Calculated properties

Task: estimate the r2SCAN result for the (101) surface of TlMgGaF6 (Imma).
Answer: γ_surf 0.57 J m⁻²

Task: estimate the r2SCAN+rVV10 result for the (101) surface of AlSbO4 (P-421m).
Answer: γ_surf 1.72 J m⁻²

Task: estimate the r2SCAN+rVV10 result for the intermetallic Sc2MnCo3 (20-23) surface (P63/mmc, hexagonal).
Answer: γ_surf 2.29 J m⁻²

Q: What does r2SCAN give for the (111) surface of scandium nickel silicide (ScNiSi2) (Cmcm, orthorhombic) (no spin)?
A: The γ_surf is 1.59 J m⁻².

Task: estimate the r2SCAN result for the intermetallic Ti5Mn8 (11-1) surface (Cm, monoclinic).
Answer: γ_surf 2.02 J m⁻²

Q: What does r2SCAN give for the SrMn2ScAsO3 (110) surface (I4mm, tetragonal)?
A: The γ_surf is 1.13 J m⁻².

Task: estimate the r2SCAN result for the (02-21) surface of lithium magnesium hydride (LiMgH3) (R3c, rhombohedral).
Answer: γ_surf 0.69 J m⁻²

Task: estimate the r2SCAN+U result for the (110) surface of zinc molybdenum oxide (ZnMo2O4) (Fd-3m, cubic).
Answer: γ_surf 1.51 J m⁻²

Q: What does r2SCAN give for the ordered Rb0.5Li0.5NO3 (101) surface (P21, monoclinic)?
A: The γ_surf is 0.17 J m⁻².

Task: estimate the r2SCAN result for the intermetallic Y2FeRu (100) surface (I4/mmm, tetragonal).
Answer: γ_surf 1.12 J m⁻²

Q: What does r2SCAN give for the (010) surface of VCr2C (Cmcm) (no spin)?
A: The γ_surf is 2.96 J m⁻².

Task: estimate the r2SCAN+rVV10 result for the Rb3SbTe4 (013) surface (Pnma, orthorhombic).
Answer: γ_surf 0.32 J m⁻²

Task: estimate the r2SCAN result for the (210) surface of Ni4N (Pm-3m).
Answer: γ_surf 1.93 J m⁻²

Task: estimate the r2SCAN result for the intermetallic TiV2Co9 (10-11) surface (P-3m1, trigonal).
Answer: γ_surf 2.68 J m⁻²

Task: estimate the r2SCAN result for the intermetallic Ti3W5Ir2 (111) surface (P4/mmm, tetragonal).
Answer: γ_surf 2.91 J m⁻²

Q: What does r2SCAN+rVV10 give for the intermetallic MgZnBi (0001) surface (P-3m1, trigonal)?
A: The γ_surf is 0.43 J m⁻².

Q: What does r2SCAN give for the (101) surface of Ca2Si (P4/nmm) (remark: perhaps lowered by a distortion)?
A: The γ_surf is 0.71 J m⁻².

Q: What does r2SCAN give for the dimagnesium silicate (101) surface (I4/mmm, tetragonal) (remark: perhaps lowered by a distortion)?
A: The γ_surf is 0.47 J m⁻².

Task: estimate the r2SCAN result for the Zr2AlN MAX phase (10-13) surface.
Answer: γ_surf 1.86 J m⁻²

Task: estimate the r2SCAN result for the ScAlCO (10-10) surface (P63mc, hexagonal) (remark: may be polar).
Answer: γ_surf 2.95 J m⁻²

Task: estimate the r2SCAN+U result for the (111) surface of lutetium copper oxide (LuCuO3) (Pnma, orthorhombic).
Answer: γ_surf 1.47 J m⁻²

Q: What does r2SCAN give for the ordered Ta0.125Nb0.875Mn2Sn (112) surface (I4mm, tetragonal)?
A: The γ_surf is 1.39 J m⁻².

Q: What does r2SCAN give for the (11-20) surface of zinc cobalt iridium sulfide (Zn2Co3IrS8) (R-3m, rhombohedral) (no spin) (remark: may be polar)?
A: The γ_surf is 1.11 J m⁻².

Q: What does r2SCAN give for the intermetallic MgIn (130) surface (I41/a, tetragonal)?
A: The γ_surf is 0.52 J m⁻².

Task: estimate the r2SCAN result for the intermetallic Tb4CoCd (110) surface (F-43m, cubic) (no spin).
Answer: γ_surf 1.20 J m⁻²

Q: What does r2SCAN give for the (331) surface of titanium manganese carbide (Ti12Mn12C5) (F-43m, cubic)?
A: The γ_surf is 2.38 J m⁻².

Task: estimate the r2SCAN result for the gamma-C2S (100) surface.
Answer: γ_surf 1.08 J m⁻²

Task: estimate the PBEsol result for the (11-23) surface of manganese iron boride (MnFeB) (P63mc, hexagonal) (no spin).
Answer: γ_surf 3.53 J m⁻²

Q: What does r2SCAN give for the (10-13) surface of CrTe (P63/mmc)?
A: The γ_surf is 0.49 J m⁻².

Task: estimate the r2SCAN result for the (20-1) surface of manganese vanadium nitride (MnV5N3) (Cm, monoclinic).
Answer: γ_surf 2.15 J m⁻²

Q: What does r2SCAN give for the ordered Hg0.25Zn0.75S (100) surface (Pmn21, orthorhombic)?
A: The γ_surf is 0.41 J m⁻².

Task: estimate the r2SCAN result for the indium orthovanadate (001) surface (I41/a, tetragonal).
Answer: γ_surf 0.62 J m⁻²